TaNb2N3 (P-3m1), neutral N vacancy (site 2 of 4), 48-atom cell, from the pure elements by PBEsol -> E_form 3.1 eV
Zr8CO3 (C2/m), neutral Zr vacancy (site 3 of 3), 36-atom cell, from the pure elements by HSE06 (remark: doubtful: it includes the strain energy of another functional's geometry) -> E_form 4.0 eV
LaY3Pd12 (P4/mmm, tetragonal), neutral interstitial Pd (Pd(i)), 32-atom cell, from the pure elements by r2SCAN -> E_form 1.5 eV
ordered W0.5Mo0.5Se2 (R3m, rhombohedral), neutral missing Se atom (V(Se)) (site 1 of 4), 24-atom cell, from the pure elements by rVV10 -> E_form 2.9 eV
In5Al3As4Sb4 (R3m, rhombohedral), neutral O interstitial (O(i)), 48-atom cell, from the pure elements by SCAN+rVV10 (remark: doubtful: it includes the strain energy of another functional's geometry) -> E_form -1.2 eV
Hf2Ir5Pt (Pbam, orthorhombic), neutral missing Ir atom (V(Ir)) (site 3 of 3), 32-atom cell, from the pure elements by PET-MAD-S 1.6 (machine-learned potential) -> E_form 2.7 eV
ordered Mg0.75Cd0.25Se (P-43m, cubic), neutral antisite Cd on the Mg sublattice (Cd(Mg)), 32-atom cell, from the pure elements by LDA (remark: doubtful: it includes the strain energy of another functional's geometry) -> E_form 1.6 eV
Zr6CoSn2 (P-62m, hexagonal), neutral antisite Zr on the Sn sublattice (Zr(Sn)), 27-atom cell, from the pure elements by optB86b-vdW (remark: doubtful: it includes the strain energy of another functional's geometry) -> E_form 1.7 eV